Sc₂MnSi₂ [P4/mbm]
functional: r2SCAN
spectral position of the reflectivity minimum: 700 nm
dip reflectance: 41 %

Y₃Ag₂Zn [P4/mmm]
functional: r2SCAN
spectral position of the reflectivity minimum: 400 nm
dip reflectance: 32 %